formula  space group  theory  remark  E_mix (ref. Co2Ti3Ge4 and Co2Zr3Ge4, both C2/m) [meV per atom]
Co2ZrTi2Ge4  C2/m  r2SCAN+rVV10  doubtful: it includes the strain energy of another functional's geometry  -26.98